Mg2HgZn2Te5 (#119)
functional: revTPSS
remark: doubtful: it includes the strain energy of another functional's geometry
E_f: -0.51 eV/atom

Cs2KNi2F7 (#139)
functional: PBE+U
lattice parameter a: 4.176 Å
c lattice constant: 23.03 Å

plutonium trichloride, two-dimensional crystal
functional: LDA+U+SOC
E_vac − E_CBM: 4.54 eV

Ca3FeRuSe8 (#160)
functional: v2-sregTM
DOS within ~0.4 eV of EF: 0.472 states/eV per atom
spin polarization near the Fermi level: 5.78 %
maximum local spin moment: 2.954 μB

cesium sodium scandium chloride (#123), P4/mmm order with 67% unlike pairs
functional: DFT (PBEsol)
calculated bandgap energy: 3.21 eV

MnFeHfGa2 (#119)
functional: DFT (PBEsol)
DOS within ~0.2 eV of EF: 0.573 states/eV per atom
spin polarization near the Fermi level: 11.19 %
maximum local spin moment: 2.469 μB
orbital moment m_orb of the most strongly magnetic element: 0.009 μB

BaCaTaNbO6 (#216)
functional: rSCAN
remark: doubtful: it includes the strain energy of another functional's geometry
E_f: -3.11 eV/atom

Cu2MoTe4 (I-42m)
functional: rev-vdW-DF2
E_f: -0.03 eV/atom

C10H4Cl5NO2S (#2), -3% uniaxial strain along [001]
functional: r2SCAN+D3(BJ)
remark: doubtful
harmonic mean of the directional hole effective masses: 3.525 m_e

MgTaPtAu (P4/nmm)
functional: PET-OMat-S (machine-learned potential)
average volume per atom: 17.0 A^3/atom

Ni6Au2SnPb11 (Pm)
functional: SOGGA11
remark: doubtful: it includes the strain energy of another functional's geometry
E_f: -0.07 eV/atom

HgPb2Sn2Te5 (#160)
functional: SevenNet-0 (machine-learned potential)
E_f: -0.31 eV/atom

AuAsO2 (#12)
functional: DFT (PBEsol)
electron effective mass m*: 0.38 m_e

HfV3Co4Si4 (#6)
functional: DFT (LDA)
DOS within ~0.4 eV of EF: 0.787 states/eV per atom

Pb5CdSe3Te3 (#156)
functional: MACE-MPA-0 (machine-learned potential)
bulk modulus: 41 GPa

MoNb2Se3Te3 (#156)
functional: hybrid DFT (HSE06)
DOS within ~0.2 eV of EF: 0.412 states/eV per atom

Zr5Mn3 (P4/mmm), on the lattice of Ta5Mn3
functional: DFT (r2SCAN)
DOS within ~0.2 eV of EF: 0.768 states/eV per atom

GaAlBP3 (#8)
functional: r2SCAN+D3(BJ)
remark: doubtful: it includes the strain energy of another functional's geometry
E_f: -0.42 eV/atom

Sr2NiO3I (#129)
functional: PET-OMat-S (machine-learned potential)
C11: 62.74 GPa
C12: 29.33 GPa
C13: -6.83 GPa
C33: -9.02 GPa
C44: -1.49 GPa

PtSbS (P213), at 6 GPa
functional: DFT (r2SCAN)
average volume per atom: 19.3 A^3/atom

VW2Se6 (P-31m)
functional: rVV10
average volume per atom: 21.2 A^3/atom

BeCd3TeSe3 (#160)
functional: PBE0-1/3
average volume per atom: 26.7 A^3/atom

Zr2Hf2C3N (#166)
functional: SevenNet-l3i5 (machine-learned potential)
Voigt–Reuss–Hill shear modulus: 138.8 GPa
E_VRH: 347.0 GPa
C11: 419.1 GPa
C12: 143.8 GPa
C13: 140.9 GPa
C33: 395.6 GPa

Fe2PtNiN (#123), at 5 GPa
functional: DFT (PBEsol)
average volume per atom: 10.7 A^3/atom

Hg3Zn3Se5Te (#156)
functional: HSEsol
calculated minimum direct band gap: 0.445 eV

Re2Ir3Zn (#123)
functional: MACE-MPA-0 (machine-learned potential)
frequency of the lowest Γ-point optical mode (negative values denote imaginary frequencies): 63.94 cm⁻¹

UPd2Ga2 (I4/mmm)
functional: DFT (LDA)
DOS within ~0.4 eV of EF: 1.748 states/eV per atom
maximum local spin moment: 2.111 μB

BaSn2O3 (#15), at 2 GPa
functional: hybrid DFT (HSE06)
absorption edge at α = 10 μm⁻¹: 2.415 eV
reflectance at 589 nm: 21.58 %
index of refraction at 589 nm: 2.732
589 nm extinction coefficient: 0.081
index of refraction at 193 nm: 1.923
193 nm extinction coefficient: 1.131

cubic perovskite potassium manganese chloride, at 4 GPa
functional: DFT (LDA)
remark: doubtful
electron effective mass m*: 2.40 m_e

AlFeO3 (R3c)
functional: CHGNet 0.3.0 (machine-learned potential)
remark: not the ground state
bulk modulus: 154 GPa

Nb2Ti3V4 (#164), -1% biaxial strain in the (0001) plane
functional: MS-B86bl
DOS within ~0.2 eV of EF: 1.298 states/eV per atom

Sc3TiSn2N2 (P3m1), -0.8% biaxial strain in the (0001) plane
functional: DFT (PBEsol)
average volume per atom: 15.6 A^3/atom